{"compound": "Co3Sr2Ge", "space_group": "R-3m", "method": "PBEsol", "net magnetic moment μ [μB per atom]": 0.37}
{"compound": "hexagonal Mn3Ge", "system": "(11-20) biaxial strain, ε = -2.4%", "method": "r2SCAN+rVV10", "net magnetic moment μ [μB per atom]": 2.49, "measured": "unstrained Mn3Ge (D0_22, I4/mmm): saturation moment per atom 0.23 μB (298 K, composition Mn3.4Ge)"}
{"compound": "Sr2ScRuO6", "space_group": "Fm-3m", "method": "rSCAN", "remark": "not the ground state", "net magnetic moment μ [μB per atom]": 0.30}
{"compound": "FeLaF6", "space_group": "Fm-3m", "system": "(110) biaxial strain, ε = -1.6%", "method": "PBEsol+U", "net magnetic moment μ [μB per atom]": 0.62}
{"compound": "Mg4Mn4Si3Ge", "space_group": "I4mm", "method": "SCAN", "remark": "not the ground state", "net magnetic moment μ [μB per atom]": 0.83}
{"compound": "TiIrCoIn", "space_group": "F-43m", "method": "r2SCAN", "net magnetic moment μ [μB per atom]": 0.26}
{"compound": "Ta5Fe", "space_group": "P4/mmm", "method": "TM", "net magnetic moment μ [μB per atom]": 0.08}
{"compound": "monoclinic nickel(II) tungstate", "method": "HSEsol", "remark": "not the ground state", "net magnetic moment μ [μB per atom]": 0.33}
{"compound": "Ba2MnTeO6", "space_group": "Fm-3m", "method": "r2SCAN", "remark": "not the ground state", "net magnetic moment μ [μB per atom]": 0.50}
{"compound": "HgMn2MgTe4", "space_group": "Pm", "method": "vdW-DF2", "remark": "not the ground state", "net magnetic moment μ [μB per atom]": 1.25}
{"compound": "CoLu6O12", "space_group": "R-3", "method": "optB88-vdW", "net magnetic moment μ [μB per atom]": 0.16}
{"compound": "PtCrZr2", "space_group": "Cmmm", "method": "PBEsol", "remark": "doubtful: it relaxed to a cell whose proportions differ from the given one's by over 8%", "net magnetic moment μ [μB per atom]": 0.11}
{"compound": "CeSH", "space_group": "P6_3/mmc", "system": "in the CeSeH lattice", "method": "PBEsol", "net magnetic moment μ [μB per atom]": 0.33}
{"compound": "CrSr2O2Cl2", "space_group": "I4/mmm", "method": "PBEsol", "remark": "not the ground state", "net magnetic moment μ [μB per atom]": 0.57}
{"compound": "CrRu2Ga", "space_group": "Fm-3m", "method": "AM05", "net magnetic moment μ [μB per atom]": 0.28}
{"compound": "CuSrO6I", "space_group": "P312", "system": "uniaxial strain ε = +0.75% along [1-100]", "method": "AM05", "net magnetic moment μ [μB per atom]": 0.22}
{"compound": "GaAuMn", "space_group": "P6_3/mmc", "method": "LDA", "net magnetic moment μ [μB per atom]": 1.10}
{"compound": "Bi2TmS4Br", "space_group": "P4/mmm", "method": "HSE06", "net magnetic moment μ [μB per atom]": 0.23}
{"compound": "Au5PtCr2", "space_group": "I4/mmm", "method": "PBEsol+SOC", "net magnetic moment μ [μB per atom]": 1.09}
{"compound": "PdFe2Nb3", "space_group": "P4/mmm", "method": "HSEsol", "net magnetic moment μ [μB per atom]": 0.69}
{"compound": "Ru4V3Zr", "space_group": "P4/mmm", "method": "r2SCAN", "net magnetic moment μ [μB per atom]": 0.34}
{"compound": "titanium arsenide", "space_group": "P-6m2", "system": "biaxially strained by -3% in the (0001) plane, cell otherwise fixed", "method": "HSE12s", "net magnetic moment μ [μB per atom]": 0.45}
{"compound": "PdCo3Ni2", "space_group": "P-6m2", "method": "vdW-DF-C09", "net magnetic moment μ [μB per atom]": 1.14}
{"compound": "Mn6GaSn2Si3", "space_group": "Cmmm", "system": "at 16 GPa", "method": "LDA", "net magnetic moment μ [μB per atom]": 0.06}